amorphous InGaZnO4 generated with a cooling rate of 270 K/ps, Ga atom (neighbours O at 1.82, 1.86 and 1.91 Å; H at 1.57 Å; nearest metal Ga at 3.12 Å; 1.57 Å from the defect) at an O vacancy holding one H (charge +1; as H on metal; the missing O was bonded to 1 In, 1 Ga and 2 Zn; nearest metals Ga at 1.9 Å, Zn at 2.4 Å, Zn at 2.5 Å, In at 2.8 Å and Ga at 3.3 Å)
functional: LAK ΔSCF on r2SCAN geometries
remark: not checked against measurements; a learned potential made the glass; without the cell's charged background, about 0.2 eV higher per unit of positive charge
Ga 2p chemical shift in binding energy, referenced to the average of all Ga sites in the defect-free film: 0.04 eV